At the an optimally tuned hybrid (PBE-based, with a spin-orbit correction) level, triclinic TiIn<sub>2</sub>Se<sub>5</sub> (space group P-1, No. 2) shows a computed E<sub>g</sub>,dir − E<sub>g</sub>,fund (OT hybrid functional) of 0.04 eV.
At the r2SCAN level, the (10-1) facet of monoclinic VLi<sub>2</sub>O<sub>3</sub> (space group C2/m, No. 12) shows an ionization potential of 4.18 eV.